First-principles data

PBE+D3(BJ) predicts that ordered Al<sub>0.5</sub>In<sub>0.5</sub>N (space group P3m1) has a crystal density of 6.590 g/cc, an average nearest-neighbor distance of 2.161 angstrom, an a-axis lattice constant of 3.048 angstrom, a cell length c of 15.96 angstrom and an average distance from the In site to its 3 nearest neighbors of 2.295 angstrom.

When ZrN (cubic, Fm-3m) is measured, the density is 7.32 g/cm³ (293 K). PBE predicts that ZrN (space group P6<sub>3</sub>/mmc) has a crystal density of 7.199 g/cc, an average nearest-neighbor distance of 2.299 angstrom, an a-axis lattice constant of 3.194 angstrom, a cell length c of 5.495 angstrom and an average distance from the Zr site to its 6 nearest neighbors of 2.299 angstrom.

PBEsol gives ScGaSb<sub>2</sub> (space group P3m1) a crystal density of 4.707 g/cc, an average nearest-neighbor distance of 2.714 angstrom, an a-axis lattice constant of 4.391 angstrom, a cell length c of 15.13 angstrom and an average distance from the Sb site to its 4 nearest neighbors of 2.743 angstrom.

r2SCAN+D3(BJ) predicts that MoSeTe (space group P-3m1) has a crystal density of 7.323 g/cc, an average nearest-neighbor distance of 2.598 angstrom, an a-axis lattice constant of 3.418 angstrom, a cell length c of 13.56 angstrom and an average distance from the Mo site to its 6 nearest neighbors of 2.625 angstrom.

PBEsol gives TaVSe<sub>5</sub> (space group I4mm) a crystal density of 4.108 g/cc, an average nearest-neighbor distance of 2.333 angstrom, an a-axis lattice constant of 6.575 angstrom, a cell length c of 11.72 angstrom and an average distance from the V site to its 5 nearest neighbors of 2.337 angstrom.

r²SCAN gives HfNbTa2Mo4 (space group P4/mmm) a crystal density of 12.43 g/cc, an average nearest-neighbor distance of 2.796 angstrom, an a-axis lattice constant of 4.573 angstrom, a cell length c of 6.495 angstrom and an average distance from the Ta site to its 8 nearest neighbors of 2.805 angstrom.

PBE gives BaNaAl8 (space group Cmmm) a crystal density of 2.758 g/cc, an average nearest-neighbor distance of 2.824 angstrom, an a-axis lattice constant of 6.258 angstrom, a b of 11.60 angstrom, a cell length c of 6.240 angstrom and an average distance from the Na site to its 16 nearest neighbors of 3.519 angstrom.

rev-vdW-DF2 predicts that ordered Cd<sub>0.5</sub>Zn<sub>0.5</sub>O (space group P4/mmm) has a crystal density of 7.094 g/cc, an average nearest-neighbor distance of 2.122 angstrom, an a-axis lattice constant of 3.976 angstrom, a cell length c of 3.107 angstrom and an average distance from the Cd site to its 4 nearest neighbors of 2.523 angstrom.

PBE predicts that Sc<sub>2</sub>PN (space group P4/mmm) has a crystal density of 3.653 g/cc, an average nearest-neighbor distance of 2.477 angstrom, an a-axis lattice constant of 3.503 angstrom, a cell length c of 4.998 angstrom and an average distance from the Sc site to its 6 nearest neighbors of 2.484 angstrom.

PBE predicts that HfCrAlC (space group P6<sub>3</sub>mc) has a crystal density of 8.081 g/cc, an average nearest-neighbor distance of 2.243 angstrom, an a-axis lattice constant of 3.069 angstrom, a cell length c of 13.58 angstrom and an average distance from the Hf site to its 3 nearest neighbors of 2.245 angstrom.

PBE gives Rb<sub>2</sub>YAuCl<sub>6</sub> (space group Fm-3m) a crystal density of 3.572 g/cc, an average nearest-neighbor distance of 2.878 angstrom, an a-axis lattice constant of 10.76 angstrom and an average distance from the Rb site to its 12 nearest neighbors of 3.804 angstrom.

Measurements on ScMnO3 (hexagonal, LuMnO3 type, P63cm) find a density of 4.48 g/cm³ (X-ray). PBE predicts that ScMnO<sub>3</sub> (space group R-3c) has a crystal density of 4.587 g/cc, an average nearest-neighbor distance of 1.998 angstrom, an a-axis lattice constant of 5.338 angstrom, a cell length c of 13.02 angstrom and an average distance from the Sc site to its 3 nearest neighbors of 2.024 angstrom.

PBEsol gives GePb5 (space group P3m1) a crystal density of 8.166 g/cc, an average nearest-neighbor distance of 2.854 angstrom, an a-axis lattice constant of 4.725 angstrom, a cell length c of 11.66 angstrom and an average distance from the Pb site to its 4 nearest neighbors of 2.925 angstrom.

r²SCAN predicts that ordered ScGa<sub>0.5</sub>Al<sub>0.5</sub>Se<sub>3</sub> (space group Cm) has a crystal density of 4.652 g/cc, an average nearest-neighbor distance of 2.519 angstrom, an a-axis lattice constant of 15.10 angstrom, a b of 3.864 angstrom, a cell length c of 8.413 angstrom and an interaxial angle β in the conventional cell of 106.2 degrees.

PBEsol predicts that Co<sub>3</sub>Pb<sub>2</sub>S<sub>2</sub> (space group R-3m) has a crystal density of 9.657 g/cc, an average nearest-neighbor distance of 2.313 angstrom, an a-axis lattice constant of 5.396 angstrom, a cell length c of 13.41 angstrom and an average distance from the Co site to its 2 nearest neighbors of 2.154 angstrom.

As measured, unstrained MgS (Fm-3m) has a density of 2.68 g/cm³ (pycnometry). PBE gives rock-salt MgS (space group Fm-3m) (-1.5% biaxial strain in the (001) plane) a crystal density of 2.683 g/cc, an average nearest-neighbor distance of 2.573 angstrom, a d<sub>min</sub>(S–first shell) of 2.573 angstrom, a longest S–X distance (X = first-shell neighbor) of 2.636 angstrom and an out-of-plane strain ε<sub>⊥</sub> for the (001) orientation of 0.923 %.